{"formula": "Ga2HfO5", "sg": "Cmcm, #63", "xc": "a learned potential, on slabs that it relaxed and DFT didn't", "weighted surface energy ⟨γ⟩ from the Wulff construction (slabs optimised with an ML potential, not with DFT) [J/m²]": 1.23, "relative area of the predominant {hkl} family on the equilibrium crystal shape (ECS), from MLIP-optimized slabs without DFT reoptimization [%]": 49, "equilibrium morphology flatness from MLFF-optimised slabs without DFT re-optimisation": 1.13, "equilibrium crystal shape (ECS) elongation from MLFF-relaxed slabs without DFT relaxation": 1.06, "Wulff shape sphericity (MLIP-relaxed slabs, no DFT relaxation)": 0.89}
{"formula": "Cu2RhTi", "sg": "I4/mmm, #139", "xc": "r2SCAN meta-GGA", "average volume per atom [Å^3/atom]": 13.0}